Simulation summary

| crystal | space group | system | functional | remark | a_iso for technetium-99 [MHz] | technetium-99 anisotropic hyperfine coupling b (A∥ = a + 2b) [MHz] |
|---|---|---|---|---|---|---|
| rutile titania | - | Tc on the Ti site (TcTi), charge -2, spin 3/2, about Cs symmetry, nucleus: Tc with 6 O at 1.97 to 2.06 Å, part of the defect and with the most spin | DD-PBE0 on HSE06 geometries | transition-metal guests' couplings missed their lab check; this charge is never the stable one; the orbital term is left out, and may be large | -225 | 38.8 |
| 2H-aluminum nitride | - | Tc on the Al site (TcAl), charge -1, spin 5/2, about C3v symmetry, nucleus: Tc with 4 N at 2.14 to 2.15 Å, part of the defect and with the most spin | PBEsol on HSE06 geometries | transition-metal guests' couplings missed their lab check; the orbital term is left out, and may be large | -153 | -0.03 |
| rutile SnO2 | P42/mnm | Tc on Sn's site, charge 0, spin 3/2, about D2h symmetry, nucleus: Tc with 6 O at 2.02 to 2.03 Å, part of the defect and with the most spin | r2SCAN on HSE06 geometries | transition-metal guests' couplings missed their lab check; the orbital term is left out, and may be large | -328 | -4.98 |
| monoclinic zirconium dioxide | - | Tc on the Zr site (TcZr), charge +1, spin 1, about C1 symmetry, nucleus: Tc with 7 O at 1.92 to 2.17 Å, part of the defect and with the most spin | PBEsol on HSE06 geometries | transition-metal guests' couplings missed their lab check; the orbital term is left out, and may be large | -219 | 36.2 |